Calculated properties

intermediate of the gas-phase ligand exchange NiCp(NO) + AlCl3 → NiCl(NO) + AlCpCl2, singlet spin state, old bonds retained alongside the new / ωB97X-D3(BJ) (remark: spin-contaminated) / d(Ni–C) for the bond broken by the reaction 2.34 angstrom / Mayer bond order (MBO) of the Ni–C bond cleaved during the reaction 0.49 / d(Al–Cl) for the bond broken by the reaction 2.19 angstrom / Mayer bond order (MBO) of the Al–Cl bond cleaved during the reaction 0.81 / separation of the nickel and chlorine atoms between which the reaction forms a bond 2.37 angstrom / Mayer bond index of the Ni-Cl bond that the reaction creates 0.44